First-principles data

We ran r2SCAN+rVV10 on the perovskite modification of SrTiO₃ ((111) layer biaxially strained by -3%, C2/m space group, pseudocubic axes a, b, c sorted from shortest to longest) (remark: not checked against measurements) and found that its lattice constant a is 3.836 Å, its lattice constant b is 3.851 Å, its lattice constant c is 3.851 Å, its volume per formula unit is 56.79 Å³, its mean bond angle at the anions that join octahedra is 170.2 degrees and its largest deviation of a cell angle from 90° is 2.1 degrees.
We ran LDA on La,Gd-codoped polar orthorhombic (Pca2_1) ZrO₂ with La on 3.12% and Gd on 3.12% of the cation sites and compensating vacancies on 1.56% of the O sites (zero pressure, one Zr₃₀LaGdO₆₃ SQS) (remark: not checked against measurements) and found that its lattice constant a is 5.231 Å, its lattice constant b is 5.034 Å and its lattice constant c is 5.066 Å.
We ran PBEsol on zinc blende AlN with Y on 8.33% of the cation sites (stress-free, one quasi-random Al44Y4N48 cell) (remark: not checked against measurements) and found that its lattice constant a is 4.446 Å.
When wurtzite Al0.75Sc0.25N with Ca on 2.08% of the cation sites and Si on 2.08% of the cation sites (stress-free, one quasi-random Al34Sc12SiCaN48 cell) is calculated with PBEsol (remark: not checked against measurements), the lattice constant a is 3.232 Å and the lattice constant c is 5.013 Å.
We ran RPBE on GaAs (space group F4̄3m, no. 216) and found that its lattice constant a is 5.805 Å. In the lab, it shows a = 5.65 Å (unstrained).
When polar o-Hf₀.₅Zr₀.₅O₂ with 6.25% of the cations replaced by Y and 1.56% of the O sites left vacant as compensation ((111)-oriented film at +3% biaxial strain, single Hf₁₅Zr₁₅Y₂O₆₃ special quasirandom structure) is calculated with r2SCAN (remark: not checked against measurements), the lattice constant a is 5.341 Å, the lattice constant b is 5.139 Å and the lattice constant c is 5.148 Å.
When zincblende AlN with 4.17% Lu cation substitution (zero pressure, one Al₄₆Lu₂N₄₈ SQS) is calculated with r2SCAN+rVV10 (remark: not checked against measurements), the lattice constant a is 4.396 Å.
We ran r2SCAN on wurtzite AlN with In on 8.33% of the cation sites, with the dopants filling whole columns along c (stress-free, Al44In4N48 cell) (remark: not checked against measurements) and found that its lattice constant a is 3.142 Å and its lattice constant c is 5.042 Å.
When (Zn, Mo)-codoped w-AlN with Zn on 6.25% and Mo on 2.08% of cation sites (zero pressure, one Al₄₄Zn₃MoN₄₈ SQS) is calculated with r2SCAN (remark: not checked against measurements), the lattice constant a is 3.126 Å and the lattice constant c is 4.999 Å.
We ran r2SCAN+rVV10 on perovskite-phase CaTiO₃ with 1 titanium substituted for calcium and 1 calcium vacancy for every 8 formula units (lowest arrangement found, stress-free, space group Pmm2, pseudocubic axes a ≤ b ≤ c) (remark: not checked against measurements) and found that its lattice constant a is 3.741 Å, its lattice constant b is 3.771 Å, its lattice constant c is 3.869 Å, its volume per formula unit is 54.58 Å³ and its mean bond angle at the anions that join octahedra is 149.7 degrees.
When a (100) superlattice of rutile TiO2 and GeO2 (3 and 1 cation planes in turn, stress-free, space group P2/m, the ideal rutile cell's axes) is calculated with PBEsol (remark: not checked against measurements), the lattice constant a is 4.563 Å, the lattice constant b is 4.558 Å, the lattice constant c is 2.918 Å, the volume per formula unit is 30.35 Å³ and the largest deviation of a cell angle from 90° is 0.2 degrees.
When (Zn, Zr)-codoped w-AlN with Zn on 16.7% and Zr on 16.7% of cation sites ((0001)-oriented film at +2% biaxial strain, single Al₃₂Zn₈Zr₈N₄₈ special quasirandom structure) is calculated with LDA (remark: not checked against measurements), the lattice constant a is 3.264 Å and the lattice constant c is 4.902 Å.
We ran PBEsol on RP-phase Sr₄Ti₃O₁₀ co-doped with 1 Al and 1 Nb at the Ti site per 2 f.u. (lowest arrangement found, stress-free, space group Cmmm, the ideal Ruddlesden-Popper cell's axes a ≤ b) (remark: not checked against measurements; its symmetry isn't settled) and found that its lattice constant a is 3.883 Å, its lattice constant b is 3.883 Å, its lattice constant c is 28.052 Å, its volume per formula unit is 211.50 Å³ and its mean bond angle at the anions that join octahedra is 179.0 degrees.
When Gd-doped wurtzite AlN with Gd on 33.3% of cation sites ((0001)-oriented film at -2% biaxial strain, single Al₃₂Gd₁₆N₄₈ special quasirandom structure) is calculated with r2SCAN (remark: not checked against measurements), the lattice constant a is 3.289 Å and the lattice constant c is 5.350 Å.
When Zr3Al4C6 (space group R-3m) is calculated with r2SCAN, the lattice constant a (hexagonal axes) is 3.340 Å and the lattice constant c (hexagonal axes) is 49.191 Å.
When (Ca, Ti)-codoped w-AlN with Ca on 12.5% and Ti on 12.5% of cation sites (zero pressure, one Al₃₆Ca₆Ti₆N₄₈ SQS) is calculated with HSE06 (remark: not checked against measurements), the lattice constant a is 3.221 Å and the lattice constant c is 5.047 Å.
When CaIn2 (space group P63/mmc) is calculated with r2SCAN, the lattice constant a is 4.901 Å and the lattice constant c is 7.801 Å. In the lab, it shows a = 4.895, c = 7.75 Å (CaIn2 type).
We ran r2SCAN on a random bcc W0.833Ti0.167 alloy and found that its lattice constant a is 3.165 Å, its mean Ti-Ti bond length is 2.769 Å, its mean Ti-W bond length is 2.749 Å and its mean W-W bond length is 2.736 Å.
When polar Pca2₁ orthorhombic ZrO₂ ((101)-oriented film, -2% biaxial strain) is calculated with r2SCAN+rVV10 (remark: not checked against measurements), the lattice constant a is 5.269 Å, the lattice constant b is 4.960 Å and the lattice constant c is 5.076 Å.
We ran LDA on ZnO:Mg (16.7 cat%), layered hexagonal structure with the layers fixed flat (εxx = εyy = -1% referred to the wurtzite phase's (0001) plane, one SQS realization, Zn₄₀Mg₈O₄₈) (remark: not checked against measurements) and found that its lattice constant a is 3.163 Å and its lattice constant c is 4.792 Å.
When the 180° DW on (101̄0) in wurtzite-type Ga₀.₅₈₃Y₀.₄₁₇N (IDB* (zigzag) domain wall, one random supercell of 216 sites, no configurational averaging) is calculated with r2SCAN+rVV10, the lattice constant a (of a single domain) is 3.461 Å and the lattice constant c (of a single domain) is 5.287 Å.
We ran r2SCAN+rVV10 on the perovskite modification of CaTiO₃ (fully strained (001)-oriented film on SrVO₃, P21/m symmetry, pseudocubic axes a ≤ b) (remark: not checked against measurements) and found that its lattice constant a is 3.818 Å, its lattice constant b is 3.818 Å, its lattice constant c is 3.805 Å, its volume per formula unit is 55.47 Å³, its mean bond angle at the anions that join octahedra is 154.4 degrees and its largest deviation of a cell angle from 90° is 0.9 degrees.
When zinc blende ZnO with Mg on 8.33% of the cation sites (stress-free, one quasi-random Zn44Mg4O48 cell) is calculated with PBEsol (remark: not checked against measurements), the lattice constant a is 4.549 Å.
When LuAu₂ (space group I4/mmm, no. 139) is calculated with RPBE, the lattice constant a is 3.724 Å and the lattice constant c is 9.070 Å. When it is measured, a = 3.623, c = 8.875 Å (MoSi2 type).